Calculated properties

| crystal | space group | functional | result |
|---|---|---|---|
| Ca2 Ge3 O8 | #12 | DFT (r2SCAN) | electron mass parallel to the b-axis 0.32 m_0; m$_e$* at 8° from c 0.41 m_0; conduction-band effective mass 8° off the bc-plane normal 0.50 m_0 |
| C$_{12}$H$_{18}$N$_8$O$_6$ | #2 | r2SCAN+rVV10 | conduction-band effective mass at 4° from the a axis 3.2 m_0; electron effective mass m$_e$* at 11° to [111] 23 m_0; electron effective mass m$_e$* at 20° to [01$\bar{1}$] 33 m_0 |
| Ir(SH)S | R3m | r2SCAN+rVV10 | electron effective mass in the ab plane 0.46 m_0; electron m* (∥ c) 0.60 m_0 |
| Li1 O6 Os1 Pm2 | #14 | DFT (r2SCAN) | electron effective mass m$_e$* at 21° to [101] 2.4 m_0; electron mass parallel to the b-axis 4.2 m_0; electron effective mass m$_e$* at 14° to [10$\bar{1}$] 5.6 m_0 |
| Ag8 Ba1 S5 | #11 | DFT (r2SCAN) | electron m* at 19° relative to the a–b plane normal 0.33 m_0; conduction-band effective mass at 19° from the a axis 0.36 m_0; electron mass parallel to the b-axis 0.37 m_0 |
| Br1 F2 Y1 | #166 | r2SCAN+rVV10 | electron effective mass in the ab plane 1.6 m_0; electron m* (∥ c) 6.5 m_0 |
| Cu2 O12 S3 | #148 | DFT (r2SCAN) | electron effective mass in the ab plane 5.9 m_0; electron m* (∥ c) 18 m_0 |
| Y3AsSe6 | Cmc21 | r2SCAN+rVV10 | m$_e$* along a 0.46 m_0; electron mass parallel to the b-axis 0.52 m_0; electron m* (∥ c) 1.8 m_0 |